Calculated properties

compound; system; method; remark; result
missing oxygen atom with 2 added hydrogen atoms near the GaN(1-100)/SiO2 interface; distance from interface 1 into the amorphous SiO2: 0.7 Å; TASK; "one site in one model; a metastable level in HSE06; the same calculation in HSE06 missed its lab check"; transition level above valence band of GaN (+1/0) 1.51 eV
Ga dangling bond (backed by three N) with added SH near the interface of Al2SiO5 on GaN(0001); distance from interface 1 0.8 Å, within GaN, (0001) Ga-face in contact with Al2SiO5; TASK; "one site in one model; one charge is only metastable; a lower structure may be missing; the passivant also bonds to other atoms; a nearby site is lower; a lower state of another sort isn't counted; its depth differs with its charge; the same calculation in HSE06 missed its lab check"; transition level above valence band of GaN (+1/0) -0.32 eV
vacant N site near the interface of Si3N4 on both polar faces of GaN; depth 5.1 Å in a-Si3N4 from interface 1 with the Ga face (0001) of GaN; DFT (r2SCAN); "one site in one model; includes a wider rearrangement of the stack; the same calculation in HSE06 missed its lab check"; transition level above valence band of GaN (+1/0) 1.88 eV
near-interface O vacancy in HfO2/GaN(0001); 3.3 Å into amorphous HfO2 from interface 1 (Ga face, (0001), of GaN), site bonded to 4 Hf; TASK; "one site in one model; a metastable level in HSE06; not converged with the cell's size; the same calculation in HSE06 missed its lab check"; transition level above valence band of GaN (+1/0) 2.61 eV
C on Ga's site with added H near the interface of Al2O3 on GaN(0001); distance from interface 1 3.3 Å, within GaN, (0001) Ga-face in contact with Al2O3; hybrid DFT (HSE06); "one site in one model; one charge is only metastable; the passivant doesn't stay bonded at the defect; includes a wider rearrangement of the stack; involves a charge at which the stack's own anions bond to each other; this method missed its lab check"; transition level above valence band of GaN (+5/+4) -0.33 eV